Cu₁₂Al₄Ge₃SiS₂₀ [P1, triclinic], (120) face by DFT (r2SCAN) (remark: may be polar) -> surface energy σ 0.55 J/m^2